formula & system & method & remark & result \\
\hline
ZrF₄* + AlI₂* → AlFI₂* + ZrF₃* on the Al-terminated (110) surface of D0₂₃ ZrAl₃ & - & optB88-vdW//rev-vdW-DF2 & this method puts whole depositions too far uphill & ΔE of reaction with adsorbates at infinite separation 0.52 eV \\
slab of Si(100)-(2×1) with one NH₂ and one H bonded to every dimer, NH₂ lining one side of the row and H the other & etch step (*Si)2(*SiH)Si(NH2) + HBr(g) → (*Si)2SiBr(NH2) + *SiH2 (HBr breaking the Si-Si dimer bond), 1.18 nm² cell & r2SCAN+rVV10 & not checked against measurements & product energy relative to the separated reactants -1.10 eV \\
*Al(CH₃)ClF → *Al(CH₃)F + *Cl on the Al/Ru-terminated RuAl(110) facet & - & rev-vdW-DF2 & this method puts whole depositions too far uphill & ΔE of reaction with adsorbates at infinite separation 0.01 eV \\
reaction Ni(NO)* → Ni* + NO* on Ni/Si-terminated NiSi(010) (axes b < a < c) & - & RPBE//rev-vdW-DF2 & this method puts whole depositions too far uphill & ΔE of reaction with adsorbates at infinite separation -0.42 eV \\